* ordered CaZr0.5Ti0.5O3 (Amm2): HSE06 computed lowest direct band-gap energy E_dir 4.981 eV
* AlBNP (R3m): PBE+D3(BJ) computed lowest direct band-gap energy E_dir 1.796 eV
* SnPbSSe, sheet: PBE computed lowest direct band-gap energy E_dir 0.947 eV
* ordered In0.5Al0.5N (R3m), at p = 8 GPa: SCAN computed lowest direct band-gap energy E_dir 1.319 eV [experimental value: In0.5Al0.5N (alloy, wurtzite, P63mc): optical gap = 2.56 eV (film, sputtered on sapphire, degenerate n-type 10^20-10^21 cm-3, Burstein-Moss shifted)]
* tetragonal perovskite barium titanium oxide: HSE06 computed lowest direct band-gap energy E_dir 3.841 eV [experimental value: smallest direct gap = 3.13 eV (tetragonal, single crystal, 298 K, from k^2 extrapolation, optical absorption edge)]
* ordered InGa0.5Al0.5O3 (P-6m2), (0001)-plane biaxial strain: -2.25%, cell clamped out of plane: GW (G0W0@PBE) computed lowest direct band-gap energy E_dir 4.294 eV
* anatase-type tin(IV) oxide, same cell size and shape as ZrO2: PBE0 computed lowest direct band-gap energy E_dir 4.200 eV [experimental value: SnO2 (P42/mnm): band gap = 3.6 eV (n-type)]
* ordered GaP0.5As0.5 (P3m1): HSE06 computed lowest direct band-gap energy E_dir 1.547 eV [experimental value: GaP0.5As0.5 (alloy, F-43m): smallest direct gap = 2.04 eV (polycrystal, 1e+17 carriers per cm³, 300 K, electroreflectance)]
* CaCdF4 (P4/mmm), -1.6% biaxial strain in the (100) plane: GW (G0W0@PBEsol) computed lowest direct band-gap energy E_dir 7.229 eV
* ordered MgS0.5Se0.5 (P-4m2): HSE03 computed lowest direct band-gap energy E_dir 3.633 eV
* GaAl6SbAs6 (Imm2): LAK computed lowest direct band-gap energy E_dir 1.675 eV
* ordered Sc0.5In0.5N (R-3m), -0.8% biaxial strain parallel to (0001): HSEsol computed lowest direct band-gap energy E_dir 3.832 eV